compound  case  method  remark  enthalpy relative to the separated reactants at 298 K [kJ mol⁻¹]
reactant complex of the gas-phase oxidative addition Rh(hfac)(CO) + H2O → RhH(hfac)(OH)(CO)  singlet; hfac: hexafluoroacetylacetonate  r2SCAN-D4//ωB97X-D3(BJ)  not checked against measurements  -121.2
product complex of the gas-phase reaction MoO2(acac)2 + SiH(NH2)3 → MoH(O)2(acac) + Si(NH2)3(OC(CH3)(CHC(O)(CH3)))  singlet; second reactant: a molecular model of a hydride on nitride; surface modeled: silicon nitride; acac: acetylacetonate  PBE0-D3(BJ)//ωB97X-D3(BJ)  not checked against measurements  -38.8
reactant complex of the gas-phase reaction Hf(MeCp)2(CH3)2 + HOSiH2OSiH2OH → Hf(OSiH2OSiH2OH)(MeCp)2(CH3) + CH4  singlet; path: direct proton transfer from the second OH; second reactant: a molecular model of a pair of neighbouring silanols; surface modeled: silica  PW6B95-D3(BJ)//ωB97X-D3(BJ)  not checked against measurements  -35.1
encounter complex for gas-phase conversion of W(CH3)3F3 and Al(CH3)3 into W(CH3)4F2 and Al(CH3)2F by ligand exchange  S = 0  PBE0-D3(BJ)//ωB97X-D3(BJ)  not checked against measurements  -53.4
the reactant complex of the gas-phase ligand exchange Rh(EtCp)(chd) + AlH3 → RhH(chd) + AlH2(EtCp)  singlet; chd: 1,3-cyclohexadiene  r2SCAN-D4//ωB97X-D3(BJ)  not checked against measurements  -52.8
reactant-side complex on the gas-phase abstraction pathway from Nb(CH3)3Cl2 + H to Nb(CH2)(CH3)2Cl2 + H2  calculated as a doublet  PBE0-D3(BJ)//ωB97X-D3(BJ)  not checked against measurements  -1.6
product complex (PC) for the ligand exchange Al(CH3)2Cl(g) + SnCl4(g) → Al(CH3)Cl2(g) + Sn(CH3)Cl3(g)  S = 0  r2SCAN-D4//ωB97X-D3(BJ)  not checked against measurements  -149.8
reactant complex of the gas-phase protolysis MoO2F2 + (CH3)3CNH2 → MoO2((CH3)3CNH)F + HF  S = 0  r2SCAN-D4//ωB97X-D3(BJ)  not checked against measurements  -100.7